Crystal	Space group	Case	Method	Remark	Result
amorphous InGaZnO4 generated with a cooling rate of 3 K/ps	-	In atom (bonded to 6 O; 3.77 Å from the defect) at an O vacancy holding one H (charge +1; as H on metal; the missing O was bonded to 2 Ga and 1 Zn; nearest metals Ga at 1.8 Å, Ga at 2.0 Å, Zn at 2.7 Å, Zn at 2.9 Å and Zn at 3.2 Å)	r2SCAN	not checked against measurements; a learned potential made the glass; without the cell's charged background, about 0.2 eV higher per unit of positive charge; with the core hole its sign may differ	initial-state contribution to the In 1s binding energy shift from the average over In atoms in the defect-free film -0.27 eV; initial-state ΔBE(In 1s) vs. the same atom without the defect -0.41 eV
neutral Fe atom interacting with a neutral Ge atom in vacuum	-	CM-frame energies, classical scattering off the repulsive wall of the lowest electronic state found	scalar-relativistic CCSD(T)	not checked against measurements; a point of its curve is missing; less sure, as one determinant describes the pair poorly	transport cross section at 100 eV 3.61 Å²; transport cross section at 300 eV 2.26 Å²
Mo(110)-(2×1) with 0.5 ML of O in threefold hollow sites	-	surface Mo atom (bonded to O and 10 Mo, and to Cl of the adsorbate; 1.1 Å below the adsorbate-free surface's top heavy atom; one of 2 alike) beside intact adsorbed HfCl4, surface concentration Γ = 0.89 nm⁻²	r2SCAN on r2SCAN+rVV10 geometries	at best metastable, as a reacted form is lower	Q_Bader of Mo (ground state) 0.39 e; QTAIM charge of Mo in the presence of the core hole, including the hole's charge -0.04 e; max–min spread in initial-state Mo 3d5/2 chemical shifts among like atoms 0.13 eV
β-Si3N4(0001) with 6.0 NH2 and 6.0 NH per nm²	-	band of the symmetric N-H stretch of weakly hydrogen-bonded NH2 bonded to Si (7 modes per cell) at the reacting site before the step N-H* + MoCl5 → N-MoCl4* + HCl, 1.5 nm² cell	PBEsol	such values missed their lab check in r2SCAN+rVV10	intensity-weighted centroid of the harmonic frequencies 3367 cm⁻¹
reaction Ru(acac)2(CO)2* → Ru(CH3C(O)CC(CH3)O)(acac)(CO)2* + H* on Ru/Si-terminated CsCl-type RuSi(110)	-	acac: acetylacetonate	RPBE//rev-vdW-DF2	-	apparent activation energy relative to the gas-phase reactant 3.27 eV
bare W(110)	-	full inhibitor layer of isopropanol (bound by iPrOH → C3H7O* + ½ H2), 1.48 nm² cell, 4.0 molecules per nm²	rev-vdW-DF2//r2SCAN+rVV10	r2SCAN+rVV10 missed its lab check on layers' densities and losses	average ΔE of reaction per molecule -1.56 eV; reaction energy for reinstating the most weakly bound molecule in the layer -1.06 eV
aqueous-phase H3PO4 attack that cleaves the Ti–O bond of the Ti-silicate model cluster Ti(OH)3-OSi(OH)3	-	extra explicit waters: 3, etchant: 1 M, path: new group binds to the metal first	LC-ωPBE-D3(BJ)/SMD//B3LYP-D4	this method missed its lab check; the change with temperature is unreliable; the metal has fewer neighbors than in many solids, so may react far more easily than its film; the metal may hold too few waters; ωB97M-V's barriers on metals are below measured ones; forms with a further bridge, which can be much lower, were left out	log10 of the per-bond transition state theory rate in s⁻¹ at 80 °C in 1 M etchant 6.1; log10 of the per-bond transition state theory rate in s⁻¹ at 160 °C in 1 M etchant 7.4
neutral Be atom interacting with a neutral Ar atom in vacuum	-	lowest-lying state found, measured from the free-atom dissociation limit	scalar-relativistic LDA	not checked against measurements	pair potential V(r) at r = 0.7 Å 96.49 eV; pair potential V(r) at r = 0.8 Å 65.04 eV; pair potential V(r) at r = 0.9 Å 43.05 eV; pair potential V(r) at r = 1 Å 28.05 eV; pair potential V(r) at r = 1.1 Å 18.19 eV; pair potential V(r) at r = 1.2 Å 11.86 eV
tetragonal (P42/nmc) HfO2 doped with Ca on 3.12% of the cation sites, with compensating vacancies on 1.56% and uncompensated vacancies on 1.56% of the O sites	-	relaxed lattice parameters and positions (zero stress), one Hf31CaO62 SQS, no configurational averaging	r2SCAN	not checked against measurements; the tetragonal cell is distorted, and is tetragonal only on average	shortest pseudocubic lattice parameter 5.073 Å; intermediate pseudocubic lattice parameter 5.083 Å; max(a_pc, b_pc, c_pc) 5.187 Å
gas-phase reaction Al(CH3CH(CH2)CH3)2(N(CH3)2) → AlH(CH3CH(CH2)CH3)(N(CH3)2) + CH3C(CH2)CH3	-	-	RPBE//PBE0-D3(BJ)	the same calculation in ωB97M-V missed its lab check on main-group barriers	activation enthalpy ΔH‡ at 298 K, one step 120.6 kJ mol⁻¹
dysprosium-doped zinc blende AlN, 33.3 at.% on the cation sublattice	-	relaxed lattice parameters and positions (zero stress), one Al32Dy16N48 SQS, no configurational averaging	r2SCAN	not checked against measurements	ΔE vs. wurtzite (B4) 91.2 meV per formula unit
free-standing (001) slab of tetragonal (P42/nmc) ZrO2 with 6 cation layers	-	top and bottom surfaces each with 2 HF added per 26 Å², Miller indices of the 3.6 × 3.6 × 5.2 Å cell	HSE06 on r2SCAN+rVV10 geometries	not checked against measurements; it may have no barrier to the lower form; sensitive to the arrangement of H; only metastable	absolute vacuum-level difference between the two surfaces 0.01 eV; IP − IP_bare (each from the bulk valence band edge and averaged over both faces) -0.02 eV
the gas-phase ligand exchange SiCl4 + AlH(CH3)2 → SiHCl3 + Al(CH3)2Cl	-	-	transition-state theory with Eckart tunneling on PBE0-D3(BJ)//ωB97X-D3(BJ)	not checked against measurements; overstated, as the saddle lies below the reactants	log10 of the bimolecular rate constant in cm³/(molecule·s) at 100 °C (high-pressure limit) -13.9; log10 of the bimolecular rate constant in cm³/(molecule·s) at 200 °C (high-pressure limit) -14.1; log10 of the bimolecular rate constant in cm³/(molecule·s) at 300 °C (high-pressure limit) -14.2; log10 of the bimolecular rate constant in cm³/(molecule·s) at 400 °C (high-pressure limit) -14.2
H2S adsorbed on bare Ni(100)	-	coverage 1.04 per nm², intact	RPBE	at best metastable, as a reacted form is lower in r2SCAN+rVV10	shortest bond length between an S atom of the adsorbate and an Ni atom of the surface 2.19 Å
AlN(0001), with NH2 on three in four of the top Al atoms and NH3 on the rest, carrying the product of N-H* + RuO4 → N-RuO3(OH)*	-	reaction RuO3(OH)* + H2 → (RuO3(OH)·H2)* (with its H-H bond parted), 1.00 nm² cell	HSE06-D3(BJ)//r2SCAN+rVV10	not checked against measurements; a structure isn't fully relaxed; the polar slab has an unscreened field; the reference surface relaxed to a lower form; the surface rearranged as it relaxed	reaction energy before product desorption, relative to the separated reactants, with the surface annealed -3.42 eV
amorphous WO3 with 4.1 OH/nm² (model of the native oxide on W)	-	reaction [C2H3O2]* + Ru(EtCp)2 → EtCp* + [C2H3O2]Ru(EtCp) (Ru(EtCp)2 = bis(ethylcyclopentadienyl)ruthenium) at a full inhibitor layer of acetic acid (bound by AcOH + OH* → C2H3O2* + H2O; 3.4 per nm²), 1.46 nm² surface unit cell, gas-phase pressure of 10 Pa	transition-state theory on r2SCAN+rVV10	not checked against measurements; from a constrained structure, not a true saddle; one patch of a glass that a learned potential made; with estimated vibrations	base-10 logarithm of the Arrhenius A factor for reaction from the adsorbed precursor state in s⁻¹ at 250 °C 13.2; log10 k_fwd (k_fwd in s⁻¹, adsorbed reactant) at 250 °C -15.8
gas-phase dissociation B(OEt)3 → B(OEt)2 + OEt	-	-	ωB97M-V//ωB97X-D3(BJ)	not checked against measurements; a structure keeps a stray imaginary mode	D_0 5.80 eV
barium-doped HfO2 in the polar Pca2_1 phase, Ba on 3.12% of cation sites with compensating V_O on 1.56% of O sites	-	(001)-oriented film, ε = 0% (biaxial), one Hf31BaO63 special quasirandom structure, monodomain, x1 along the long cell axis, x3 along P referenced to fluorite	PBEsol	not checked against measurements	piezoelectric constant e33 -1.35 C m⁻²; piezoelectric constant e31 -1.55 C m⁻²; piezoelectric constant e32 -1.56 C m⁻²; piezoelectric constant e15 -0.25 C m⁻²; piezoelectric constant e24 0.59 C m⁻²
WCl4(AsH3)⁺ formation from gas-phase WCl5(AsH3) (e⁻ + WCl5(AsH3) → WCl4(AsH3)⁺ + Cl + 2e⁻)	-	-	B2GP-PLYP-D3(BJ)//ωB97X-D3(BJ)	not checked against measurements	0 K thermochemical limit for the reaction 10.36 eV
the gas-phase dissociative electron attachment e⁻ + MoHF4 → MoHF3 + F⁻	-	-	CCSD(T)//ωB97X-D3(BJ)	not checked against measurements	0 K thermochemical limit for the reaction 0.49 eV
rutile titania	-	V_O defect, charge state +2	r2SCAN	such values missed their lab check	defect-induced change in the 1s binding energy of one oxygen atom 2.4 Å from the center of the defect (initial-state model, relative to the perfect crystal) 0.00 eV; initial-state O 1s core-level binding-energy shift relative to the perfect crystal, averaged over 8 atoms 2.7 Å from the defect center 0.03 eV; initial-state O 1s core-level binding-energy shift relative to the perfect crystal, averaged over 2 atoms 2.9 Å from the defect center 0.06 eV; initial-state O 1s core-level binding-energy shift relative to the perfect crystal, averaged over 2 atoms 3.3 Å from the defect center -0.12 eV; initial-state O 1s core-level binding-energy shift relative to the perfect crystal, averaged over 3 atoms 4.0 Å from the defect center 0.45 eV
aqueous half-reaction [Ir(OH)4(H2O)2] + H⁺ + e⁻ ⇌ [Ir(OH)3(H2O)3]	-	-	r2SCAN-D4/SMD//B3LYP-D4 with no outer waters	the same calculation in ωB97M-V/SMD missed its lab check; the method's mean absolute error on like measurements is 0.26 V	standard electrode potential relative to the standard hydrogen electrode (SHE) 0.16 V
hydroxylated wurtzite ZnO(0001), with 5.6 bridging OH per nm²	-	surface Zn atom (bonded to 3 O, and to Cl of the adsorbate; 1.3 Å below the adsorbate-free surface's top heavy atom) beside intact adsorbed MoO2Cl2, coverage 0.92 per nm²	PBEsol ΔSCF on r2SCAN+rVV10 geometries	its lab check passed, but had no case like this; the slab has an unscreened polarization field; partly dissociated, with a bond stretched by over 18%; the slab's own field lowers the top's lines by roughly 0.2 eV against the substrate's; a bond of the surface opens	XPS chemical shift of Zn 2p3/2 from the substrate component 0.32 eV
VSi2 (vanadium disilicide)	#180	hop of a host Si atom into an adjacent Si vacancy, hop length 2.65 Å, hop vector (0.33, -0.35, 0) in units of the lattice vectors a, b, c	r2SCAN	not checked against measurements	migration energy E_m 0.62 eV